First-principles data

Crystal & Symmetry & System & Method & Remark & Result \\
\hline
an isolated pair of neutral C and Ru atoms & - & lowest electronic state found, relative to the separate atoms & scalar-relativistic ωB97M-V & not checked against measurements & interatomic potential at 0.15 Å 8711.9 eV; interatomic potential at 0.2 Å 5136.5 eV; interatomic potential at 0.25 Å 3266.8 eV; interatomic potential at 0.3 Å 2144.8 eV; interatomic potential at 0.35 Å 1454.9 eV; interatomic potential at 0.4 Å 1020.0 eV \\
reaction 2 RuCl4(g) + 17 SiH2Cl2(g) → Ru2Si3(s) + 14 SiHCl3(g) + 10 H2(g) & - & - & RPBE//rev-vdW-DF2 & this method missed its lab check, putting depositions too far uphill & electronic energy of reaction -12.20 eV; thermodynamic driving force as ΔG of reaction at 200 °C, each gas at 1 bar -13.96 eV; thermodynamic driving force as ΔG of reaction at 300 °C, each gas at 1 bar -14.25 eV; thermodynamic driving force as ΔG of reaction at 400 °C, each gas at 1 bar -14.57 eV \\
Zr on S's site in free-standing monolayer 1T-ZrS2 & - & - & DFT-HSE06 & depends on the cell's size; the same atoms are lower as another defect; not checked against measurements & formation energy when neutral (from hcp Zr and α-S) 4.27 eV; zero-charge formation energy in Zr-rich growth conditions 1.62 eV; zero-charge formation energy in S-rich growth conditions 9.56 eV \\
reaction Al(N(CH3)2)3F* → Al(N(CH3)2)2F* + N(CH3)2* on Al-terminated γ-TiAl(110) & - & - & RPBE//rev-vdW-DF2 & - & activation barrier relative to the adsorbed reactant 0.50 eV \\
NbAl$_3$ & I4/mmm, no. 139 & niobium on the aluminum site, 4d Wyckoff site of Al, TiAl3 structure type, Pearson symbol tI8 & RPBE + dilute-defect thermodynamics & not checked against measurements & E$_f$,eff (low T, stoichiometric composition) 2.16 eV \\
complexation equilibrium [Cd(H$_2$O)$_7$]²⁺ + C$_3$H$_3$N$_2$⁻ ⇌ [Cd(C$_3$H$_3$N$_2$)(H$_2$O)$_5$]⁺ + 2 H$_2$O in water & - & ligand, in any protonation state: pyrazole & ωB97M-V/C-PCM//B3LYP-D4 with no outer waters & the same calculation in ωB97M-V/SMD missed its lab check & log10 of the complex formation constant at 25 °C 15.4 \\
hydroxylated α-Al2O3(0001), with 15.3 bridging OH per nm² & - & surface O atom (bonded to H and 2 Al, and to Al of the adsorbate; donating 2 H bonds to O; 0.2 Å above the adsorbate-free surface's top heavy atom) beside intact adsorbed AlEt3, coverage 0.73 per nm² & PBEsol ΔSCF on r²SCAN+rVV10 geometries & its lab check passed, but had no case like this & binding energy E$_b$ of the oxygen 1s level with respect to the vacuum level of the surface without adsorbates (calibrated to one measured line) 536.29 eV; O 1s binding energy shift relative to the substrate peak 1.95 eV \\
180° domain wall of (010) orientation in HfO$_2$ in its polar orthorhombic Pca2_1 structure & - & Pbca-like wall (tetragonal pattern reversed, polar layers in register), -2% biaxial strain across the polar axis & HSE06 on r²SCAN+rVV10 geometries & not checked against measurements & σ$_{DW}$ -59.2 mJ/m²; E$_b$ for moving the whole wall by one step via oxygen crossing the cation plane 247.2 mJ/m² \\